At the Boltzmann transport with scattering in proportion to the density of states (r2SCAN's bands fitted to HSE06's, with spin-orbit coupling) level, rhombohedral AgScTe<sub>2</sub> (R-3m, no. 166) (temperature: 600, bands: hse06, doping: 19) shows a Seebeck coefficient α at 600 K for 10¹⁹ cm⁻³ electron doping with relaxation time τ ∝ 1/DOS of -388 μV/K and a thermoelectric power for 10¹⁹ holes/cm³ at 600 K in the DOS scattering model of 157 μV/K.